Computed values

r2SCAN gives a C interstitial (C_i) in sapphire (Al2O3) (spin-polarized, total moment 1 μB at charge state +3 and 0 μB at charge state +2) (remark: the same atoms are lower as another defect; such barriers missed their lab check, and real ones can be far lower) a classical electron capture barrier at charge +3 from the configuration coordinate diagram of 2.36 eV, a Marcus barrier for electron capture in charge state +3 of 0.99 eV, a ΔEb for hole capture, q = +2 (classical, from potential energy curves along the configuration coordinate) of 0.06 eV and a Marcus activation energy for hole capture by the defect in charge state +2 of 0.07 eV. HSE06 ΔSCF on r2SCAN+rVV10 geometries predicts that a surface F atom (bonded to Si, and to Al of the adsorbate; 0.1 Å below the adsorbate-free surface's top heavy atom) beside reacted AlMe2(OiPr) (split into C4H10AlFO (with F from the slab, on F) and CH3 (on Si)) on β-Si3N4(0001) with 6.0 F and 6.0 NH per nm² (adsorbate coverage of 0.67 per nm²) (remark: its lab check passed, but had no case like this; other products may be lower) has a F 1s core ionization energy (relative to the vacuum level of the surface with no adsorbate, calibrated using one experimental peak) of 693.13 eV. r2SCAN+rVV10 predicts that one CO molecule in amorphous organosilicate dielectric (SiCOH) averaging 0.33 methyl groups per silicon atom (simulated as Si30C10O55H30) (at the bottleneck of one simulation cell, centered 1.78 Å from the nearest atom of the unperturbed glass, shortest guest–host contact O···H 2.46 Å) (remark: the glass is a bond-switching model; the gas only turns or shifts at the saddle; the top is approximate, as no saddle converged) has a jump length across the barrier of 0.1 Å, a max. net displacement of a matrix atom in the diffusion jump of 0.1 Å, an energy barrier for that single jump from its higher-energy side at coarser settings of 0.25 eV and an energy barrier for that single jump from its lower-energy side at coarser settings of 0.25 eV. HISS gives O vacancy with added S near the amorphous Al2O3/amorphous InGaZnO4 interface (0.2 Å into the a-InGaZnO4 from interface 1) (remark: one site in one model; not checked against measurements) a sulfur binding energy (positive when bound, relative to the free atom) for a charge-conserving reaction at q = +1 of 2.70 eV, a sulfur binding energy (positive when bound, relative to the free atom) for a charge-conserving reaction at q = 0 of 3.38 eV and an Eb(S) at EF = EC of a-InGaZnO4 (vs. free S atom, Eb > 0 means bound) of 3.38 eV. ωB97M-V/SMD//B3LYP-D4 predicts that the aqueous cleavage of the Si-C bond of Si(OH)3-CH2OH (a cluster model of a low-k film, as made or after a plasma) by acid hydrolysis with H3O⁺ (3 further explicit waters, etchant at 1 mol/L, dissociative path) (remark: this method missed its lab check; probably too high, as the hydronium must stay beside the bond) has a reactant complex (RC) electronic energy relative to infinitely separated reactants of -46.3 kJ mol⁻¹, an electronic energy of the first transition state relative to the separated reactants (Si-C breaks and H transfer) of 125.5 kJ/mol, an electronic energy of the intermediate relative to the separated reactants (with the bond broken and nothing in its place) of 64.7 kJ/mol and an electronic energy of the product complex relative to the isolated reactants of -154.6 kJ mol⁻¹. r2SCAN with semicore states predicts that an In atom (bonded to 4 O at 2.03 to 2.09 Å) in a-InGaZnO4 (low density, 4.75 g/cc) (pristine, quenched model 4) (remark: such values missed their lab check, which had only other elements; a learned potential made the glass) has a C_Q (e²qQ/h) of ¹¹⁵In of 188 MHz. transition-state theory on r2SCAN+rVV10 predicts that the etch step *Cu + *Cl → CuCl(g) (the Cu is an adatom, and takes Cl from the terrace) on Cu(111) with a terrace Cl coverage of 1.1 nm⁻² (0.88 nm² supercell) (remark: not checked against measurements; a higher saddle may lie on the way; the products lie above the transition state) has a log10 of the first-order rate constant k (s⁻¹) for crossing the barrier at 25 °C of 10.0, a log10 of the first-order rate constant k (s⁻¹) for crossing the barrier at 250 °C of 11.0 and a log10 of the first-order rate constant k (s⁻¹) for crossing the barrier at 600 °C of 11.6. optB88-vdW//rev-vdW-DF2 gives the elementary step CH2CH2CH2C* + * → CHCH2CH2C* + H* on Ir(211) (remark: the same calculation in rev-vdW-DF2 missed its lab check) a barrier height from the adsorbed reactant to the transition state of 0.28 eV.